We ran LAK on r²SCAN geometries on an In atom (bonded to 6 O at 2.07 to 2.27 Å) in a-In-Zn-O (cation ratio In:Zn = 2:1) (sample 5, generated by quenching, no defect introduced) (remark: such values missed their lab check, which had only other elements; a learned potential made the glass) and found that its quadrupole coupling C_Q of ¹¹⁵In is -226 MHz. When an O atom (bonded to 2 Ga and 1 Zn; 3.93 Å from the defect) at interstitial H (charge -1; as a hydroxyl; nearest metals Ga at 2.3 Å, Zn at 2.4 Å, Ga at 2.5 Å, Ga at 2.5 Å and Zn at 2.7 Å) in amorphous Ga-Zn oxide (Ga:Zn = 2:1) is calculated with r²SCAN (remark: not checked against measurements; a learned potential made the glass; metals trap two of the electrons; includes a lasting rearrangement of the glass; without the cell's charged background, about 0.2 eV higher per unit of positive charge; with the core hole its sign may differ), the initial-state O 1s binding-energy shift (relative to its element's mean in the defect-free film) is -0.03 eV and the initial-state O 1s binding-energy shift (relative to the same atom without the defect) is 0.12 eV. We ran r²SCAN+rVV10 on the reaction Si-C + HCl → Si-Cl + H-C of one molecule with one Si-C bond in H-free a-SiO_xC_y with 9 at.% C (cell composition Si42C10O64) (at one 1.88 Å bond picked for a low transition state, with the attacked Si bonded to 2 O and 2 C, and the leaving C to 4 Si at angles of 87°, 109° and 139° to the bond, before the molecule comes) (remark: the glass is a bond-switching model) and found that its Bader charge of the attacked Si is 3.02 e and its Bader charge of the leaving C is -2.75 e. We ran ωB97X-D3(BJ) on the gas-phase insertion transition state [SiHCl3···SiHCl]‡ leading to SiHCl2SiHCl2 (on the singlet surface) and found that its magnitude of the imaginary frequency is 183 cm-1 and its total Hirshfeld charge on the first reactant's atoms is 0.00 e. When the band of the C-H stretch of CH3 bonded to Al and Ru (one mode per cell) at the reacting site after the step AlMe3 → AlMe2* + Me* on clean Ru(0001) surface (1.0 nm² surface cell) is calculated with r²SCAN+rVV10 (remark: the product may have lower forms), the mean length of the stretching bonds is 1.100 Å and the Cartesian force constant between the bond's two atoms (along the bond) is 28.5 eV/Å². When an orthorhombic (Pca2_1) Hf0.5Zr0.5O2(001) ferroelectric capacitor with Mo(110) electrodes at zero bias (8 cation planes thick, ordered alloy, bcc Mo strained to fit the film, abrupt single-domain model, polarization counted from cubic fluorite, with Mg in place of all the outermost cations and 1 O removed for each outermost cation at its top interface, polarized away from the top interface, at the interface that the polarization points away from) is calculated with r²SCAN+rVV10 (remark: not checked against measurements; the film became distorted at an interface; the film reconstructed here), the areal density of contacts from the film's O to the electrode's Mo is 11.4 per nm², the shortest length of contacts from the film's O to the electrode's Mo is 2.07 Å, the mean length of contacts from the film's O to the electrode's Mo is 2.13 Å, the areal density of contacts from the film's Mg to the electrode's Mo is 16.4 per nm², the shortest length of contacts from the film's Mg to the electrode's Mo is 2.97 Å and the mean length of contacts from the film's Mg to the electrode's Mo is 3.19 Å. We ran r²SCAN+rVV10//rev-vdW-DF2 on the surface reaction NH2* + O* → NH* + OH* on the Al-terminated Ni2Al3(10-11) surface (remark: not checked against measurements) and found that its reaction energy (each species adsorbed separately) is 0.73 eV. When the removal of one surface atom as CH2(g) on H-terminated diamond(100)-(2×1), one H per dimer atom, after adsorption of 4.0 HF per nm² (1.01 nm² supercell) is calculated with r²SCAN+rVV10 (remark: not checked against measurements; a rebuilt layer, which a real surface needn't reach; an upper bound), the removal energy (at the easiest site found, with any ligands taken from the surface) is 6.00 eV. We ran r²SCAN+rVV10 on the etch step CH2F2(g) → CH2F (on 1 O and 1 Zn) + F (on 1 Zn), with the surface's Zn-O formed, and Zn-O parted (CH2F2 breaking its C-F bond) on bare WZ ZnO (10-10) surface (cell area 1.34 nm²) (remark: not checked against measurements) and found that its adsorption energy before reaction (negative if bound) is -0.72 eV and its reaction energy (from the separated reactants to the product) is -1.63 eV. We ran rev-vdW-DF2 on solid Al3(C5Me5)3H6 (Pna2_1 molecular solid, Z = 4) and found that its mean Al-C bond length is 2.280 Å, its shortest intermolecular H-H contact is 2.11 Å, its shortest intermolecular C-H contact is 2.69 Å and its shortest intermolecular C-C contact is 3.48 Å. When a Mo substitutional on Zr (Mo_Zr) in C1 Zr1 (space group Fm-3m, cubic) is calculated with r²SCAN (remark: not checked against measurements), the solution energy (against bulk Mo and bulk Zr) is 2.15 eV. We ran HSE on an N vacancy near the interface of SiO2 on Si3N4 (model 2) (at a depth of 6.3 Å in amorphous Si3N4 from interface 2, 3-fold coordinated by Si) (remark: one site in one model) and found that its net spin moment (charge state +2) is 1 μB, its shortest distance across the vacancy, Si-Si (charge state +2) is 3.11 Å and its largest Hirshfeld spin of one atom, on Si (charge state +2) is 0.62 μB. We ran rev-vdW-DF2 on SiH2I2 adsorbed on Si-terminated CoSi2(111) precovered with 2.7 Me-amd per nm² (1.49 nm² cell, Me-amd: N,N'-dimethylacetamidinate) (remark: this method missed its lab check on clean surfaces; the layer has a lower arrangement that the search missed; the clean surface's cell may differ in width) and found that its change in adsorption energy from the clean surface (positive if weaker) is -0.18 eV. When the second intermediate (Int2) in aqueous HF/H3O⁺ cleavage of the In-O bond in the In(OH)2(H2O)-OIn(OH)2(H2O) In2O3 cluster model (3 further explicit waters, etchant at 1 mol/L, its parts already together, a path on which the metal first binds the new group; at this point: with the bond whole and a new group other than water on the metal) is calculated with B3LYP-D4/C-PCM, the In-O distance (bond to the leaving group) is 2.437 Å, the In-F distance (new bond) is 2.076 Å and the angle between the new bond and the bond to the leaving group is 172 degrees. We ran HSE on the vacancy-Hf pair (v_Al–Hf_Al) in alpha-Al2O3 (space group R-3c, rhombohedral) (charge -3, spin 1/2, about C1 symmetry, nucleus: Al with 6 O at 1.86 to 1.95 Å, part of the defect, 3.58 Å from the atom with the most spin) (remark: the isotropic part lacks core polarization) and found that its principal ²⁷Al hyperfine value (smallest in size) is 6.60 MHz, its principal ²⁷Al hyperfine value (middle in size) is 6.75 MHz and its principal ²⁷Al hyperfine value (largest in size) is 8.37 MHz. We ran HSE06 on r²SCAN geometries on an O atom (bonded to 1 In, 1 Ga and 2 Zn; 3.15 Å from the defect) at an O vacancy (charge 0; the missing O was bonded to 2 In and 2 Zn; nearest metals In at 1.3 Å, Zn at 2.1 Å, In at 2.4 Å, Zn at 3.1 Å and Zn at 3.1 Å) in amorphous In-Ga-Zn-O (In:Ga:Zn = 2:1:3) (remark: such values missed their lab check; a learned potential made the glass) and found that its quadrupole coupling C_Q of ¹⁷O is 2.61 MHz.